Computed values

Task: estimate the HSE06 hybrid DFT result for Ba₂Sr₂Au₂O [I4/mmm] (remark: doubtful: it includes the strain energy of another functional's geometry).
Answer: heat of formation -1.08 eV/atom

Q: What does PBEsol+DMFT give for PbRuTeO₆ [P312]?
A: The largest paramagnetic-state d-shell local moment at long times is 1.609 Bohr magnetons and the largest instantaneous d-shell moment m_inst is 2.027 Bohr magnetons.